DFT results

| compound | space group | system | theory | remark | result |
|---|---|---|---|---|---|
| amorphous In-Ga-O with In:Ga = 1:2 | - | In atom (with a share of the trapped electrons; neighbours O at 2.13, 2.16, 2.16 and 2.17 Å; nearest metal In at 3.06 Å; 2.77 Å from the defect) at interstitial H (charge -1; as a hydroxyl; nearest metals Ga at 2.4 Å, In at 2.8 Å, Ga at 2.9 Å, Ga at 3.1 Å and Ga at 3.4 Å) | LAK ΔSCF on r2SCAN geometries | not checked against measurements; a learned potential made the glass; metals trap two of the electrons, and in HSE06 such forms are almost never as stable as charge +1; without the cell's charged background, about 0.2 eV higher per unit of positive charge | core-level In 3d binding-energy shift (relative to its element's mean in the defect-free film) -0.07 eV |
| gaseous CoCp(C2Me2)⁺ | - | quartet, cation of: (2-butyne)(cyclopentadienyl)cobalt | ωB97X-D3(BJ) | - | zero-point energy 4.675 eV |
| otherwise uncovered AlN(101̄0) | - | reaction Al(CH3)2* + H* → AlCH3* + CH4(g) (elimination from an adsorbed fragment; the group's CH3 leaves with the other site's H) at two bonded surface atoms (Al-H and N-Al(CH3)2), computational cell spanning 1.23 nm^2 | HSE06-D3(BJ)//r2SCAN+rVV10 | not checked against measurements; a higher saddle may lie on the way; the forward barrier counts from a state in which a bond has already changed; the saddle covers only a later part of the step; the saddle covers only part of the step; the surface rearranged as it relaxed | reverse barrier (from the adsorbed products) 0.83 eV |
| α-cristobalite SiO₂(101) surface with 2.4 OSi(CH3)3 and 2.4 OH groups per nm² | - | Al atom (bonded to C and 2 Cl, and to O of the surface) of intact adsorbed AlMeCl2, adsorbed at a surface density of 0.61 × 10¹⁴ per cm² | PBEsol ΔSCF on r2SCAN+rVV10 geometries | not checked against measurements; one of several forms of this termination | core-level Al 2p3/2 binding-energy shift (relative to Al bonded to C and 2 Cl in gaseous AlMeCl2) -2.20 eV |
| m-HfO₂ | - | In-Sc pair (In_Hf–Sc_Hf), spin-1/2 center with charge -1 and roughly C1 symmetry | hybrid DFT (HSE06) | a lower, rearranged state exists | net spin on all the Hf atoms -0.01 electrons; net spin on all the In atoms 0.00 electrons; net spin on all the O atoms 1.03 electrons; net spin on all the Sc atoms -0.01 electrons |
| Ge | - | Ga-Si pair (Ga_Ge–Si_Ge), exp. lattice, q = -1, C3v | DFT (r2SCAN) | - | bond length Si-Ga (at the defect, 64-site cell, one k-point) 2.386 Å; net spin moment 0 μB |
| monoclinic ZrO2 | P21/c | Se on O's site, charge +1, spin 1/2, on the O site with 3 Zr at a mean 2.09 Å, about C1 symmetry, nucleus: O with 4 Zr at 2.18 to 2.28 Å, 2.85 Å from the atom with the most spin | r2SCAN on HSE06 geometries | this charge is never the stable one; in a test radical the isotropic part was over 25% off the all-electron value | isotropic ¹⁷O hyperfine coupling a -27.2 MHz; axial ¹⁷O hyperfine coupling b (A∥ = a + 2b) -9.32 MHz |
| gas-phase ion-pair formation e⁻ + Cr(CO)4(CNMe) → Cr(CO)4⁺ + CNMe⁻ (as loosely held pieces) + e⁻ | - | CNMe: methyl isocyanide | B2GP-PLYP-D3(BJ)//ωB97X-D3(BJ) | not checked against measurements; a ground state's spin is unsure | thermochemical threshold energy at 0 K 10.18 eV |
| 6-fold site of α-AlF₃(011̄2) | - | ligand transfer F* + NbCl5 → Cl* + NbFCl4, which hands Cl to a top Al atom (originally bonded to 6 F), in-plane supercell area: 1.92 nm2 | transition-state theory on r2SCAN+rVV10 | this method missed its lab check on barriers; a higher saddle may lie on the way; a lower path may exist; the products lie above the transition state | log10 of the rate constant of crossing the barrier in s⁻¹ (from the adsorbed state, 150 °C) -2.2; log10 of the rate constant of crossing the barrier in s⁻¹ (from the adsorbed state, 250 °C) 0.7; log10 of the rate constant of crossing the barrier in s⁻¹ (from the adsorbed state, 350 °C) 2.6 |
| bare, unpassivated (100) TiN | - | C atom (bonded to 3 H and N; one of 4 alike) of intact adsorbed Hf(NEtMe)4, adsorbed at a surface density of 0.56 × 10¹⁴ per cm² | r2SCAN on r2SCAN+rVV10 geometries | the hole is probably overscreened in this small cell | Bader charge of C (with the core hole, counting its charge) -0.83 e; adsorbate's gain of Bader electrons with the core hole (which overstates the charge transfer) 0.53 |
| regular Zn atom (as a self-trapping site) near the interface of amorphous HfO2 on amorphous InGaZn4O7 | - | 4.4 Å into the amorphous InGaZn4O7 from interface 2, at a site bonded to 4 O, Fermi level at the VBM of amorphous InGaZn4O7 | hybrid DFT (HSE06) | one site in one model; not checked against measurements | formation energy from the neutral site as built (charge 0) 0.00 eV |
| reaction HCHO* → HCO* + H* on Ru(0001) precovered with 1.3 COD per nm² | - | 1.59 nm² cell, cod: 1,5-cyclooctadiene | rev-vdW-DF2 | this method missed its lab check on clean surfaces' barriers | activation barrier from the adsorbed reactant 0.24 eV; reverse activation barrier from the separately adsorbed products 0.63 eV |